Compound	Space group	System	Functional	Result
sapphire (Al2O3)	-	Ga_Al-N_O associate, net charge +3 e	r²SCAN	Bader charge of one Al atom 3.8 Å from the defect center 2.52 e
wurtzite AlN	P6_3mc	Li_Al-Ti_Al associate, net charge -1 e	r²SCAN	average Bader charge of 2 Al atoms 3.4 Å from the defect center 2.40 e; Bader charge of one Al atom 3.7 Å from the defect center 2.40 e; average Bader charge of 2 Al atoms 4.1 Å from the defect center 2.40 e; average Bader charge of 2 Al atoms 4.3 Å from the defect center 2.40 e; Bader charge of one N atom 4.3 Å from the defect center -2.40 e